Computed values

a mean-field microkinetic model on rev-vdW-DF2 (worse than guessing on published processes) predicts that Ir growth on Ir(100) by thermal ALD with alternating (EtCp)Ir(cod) and O3 pulses (doses: 10 Pa for 2 s then 100 Pa for 10 s, with 5 s purges, cod: 1,5-cyclooctadiene) (remark: this model missed its lab check; the model has no sink for the precursor's carbon, so any that stays limits growth; rests on which adsorbates are assumed to crowd each other; the precursor may go on decomposing, so the real window may end far lower; the film may be impure) has a lowest temperature of the ALD window (scanned from 50 to 400 °C) of 225 °C.